- perovskite KZnF₃, uniaxial ε_[001] = +2%, ε⊥ = 0: PBEsol electron band mass 0.44 m₀
- Cs₂Te₃ (cesium telluride) (space group Cmc2₁, no. 36), [100]–[010] shear strain: +0.75%: r2SCAN calculated min. direct gap 0.901 eV
- intermetallic PtNi₃Al₄ (space group Cmmm, no. 65): PBEsol distance from aluminum to the furthest atom in its first coordination sphere 3.102 Å
- TaNbN₂ (tantalum niobium nitride) (space group P6̄m2, no. 187), (101̄0) in-plane biaxial strain of +3.6%, no out-of-plane cell relaxation: PBEsol ⟨dNN⟩ 2.227 Å, shortest bond length from Ta to its first coordination sphere 2.225 Å, distance from tantalum to the furthest atom in its first coordination sphere 2.255 Å
- SrBaO₂ (strontium barium oxide) (space group R3̄m, no. 166), under 4 GPa: rigid-ion Morse (force field) B0 85 GPa
- Al₃P₃N₈ (space group P6̄, no. 174): PBE atomic volume 11.1 Å³ per atom
- FeCo₂NiB₂ (iron cobalt nickel boride) (space group Cm, no. 8), +1% equibiaxial strain in (010): PET-OMat-S (machine-learned potential) strain energy Es 2.297 meV per atom, avg. in-plane stress (+ = tension) 4.091 GPa
- Hf₃V₂N₅ (hafnium vanadium nitride) (space group R3̄m, no. 166), +1% equibiaxial strain in (0001): PBEsol density of states within about 0.2 eV of the Fermi energy 0.500 states/eV per atom, strain energy Es 3.123 meV per atom, avg. in-plane stress (+ = tension) 4.655 GPa